Computed values

InFe₃O₆ [R3, No. 146], Hg substituting for In (HgIn), 1 in 4
functional: r2SCAN
remark: doubtful: it includes the strain energy of another functional's geometry
substitution energy: 4.47 eV

In₂AlGaO₆ [P6̄m2, No. 187]
functional: mBJ
calculated max. energy gap near EF: 3.896 eV
calculated electronic gap between occupied and empty levels: 3.896 eV

2H-AuAlO₂(112̄0) surface [P6₃/mmc, No. 194], 7.3 Å film
functional: AM05
electron affinity χ: 4.18 eV

Fe3Al, (110) film, about 8 Å thick, with Li for the outermost Fe
functional: PBEsol
N(E) within ~0.2 eV of EF: 0.770 states/eV per atom
DOS spin polarization near EF: -26.26 %
maximum local spin moment: 2.161 μ_B

In₄GaPAs₄ [Imm2, No. 44]
functional: MACE-MPA-0+D3(BJ) (machine-learned potential)
volume per atom: 26.9 A^3/atom

ZrTiSi₂ [P2₁/m, No. 11]
functional: PET-MAD-S 1.6 (machine-learned potential)
bulk elastic modulus: 134 GPa

Pb₂Ge₅Si₅ [P3m1, No. 156], neutral Si-site vacancy (VSi) (site 3 of 5), 36-atom cell, from the pure elements
functional: TPSS
remark: doubtful: it includes the strain energy of another functional's geometry
defect formation energy: 2.51 eV

TaSnSe4 [P2/m], sheet, 1 layer
functional: PBE+D3(BJ)
average nearest-neighbor distance ⟨dNN⟩: 2.626 angstrom
z_max − z_min of the atomic positions: 3.153 angstrom
cell parameter a: 3.628 angstrom
b-axis lattice constant: 6.761 angstrom

Ti8AlVC3N3 [P3m1]
functional: PBE
volume per atom: 11.6 A^3/atom

NaCl-type CsH, K substituting for Cs (KCs), 1 in 27
functional: HSE06@PBE
calculated max. energy gap near EF: 3.185 eV
calculated electronic gap between occupied and empty levels: 3.185 eV
measured: CsH (Fm-3m): band gap 4.4 eV (at zero pressure)

Y₆ScGaN₈ [C2/m, No. 12], O substituting for N (ON) (site 3 of 4), 12.5% O
functional: r2SCAN
calculated max. energy gap near EF: 1.018 eV
calculated electronic gap between occupied and empty levels: 0.000 eV

1T-SnS₂, isolated sheet, 1 layer
functional: optB88-vdW
remark: doubtful: it includes the strain energy of another functional's geometry
formation energy: -0.44 eV/atom

NiSi₂, (111)-oriented film, about 12 Å thick, with Ti for the outermost Si
functional: PBE
net magnetic moment μ: 0.03 μB per atom

Li₂MgC₂O₆ [R3̄, No. 148]
functional: r2SCAN
remark: doubtful: it includes the strain energy of another functional's geometry
formation energy: -2.09 eV/atom

TiNbAl₆ [C2/m, No. 12], Ga substituting for Al (GaAl) (next to 8 Al, 1 Nb and 3 Ti), 1 in 18
functional: PBE
N(E) within ~0.4 eV of EF: 0.317 states/eV per atom

C11b NbSi₂(100) surface, 6.6 Å film
functional: r2SCAN
work function: 4.35 eV
measured: NbSi2 (P6222): work function 4.2 eV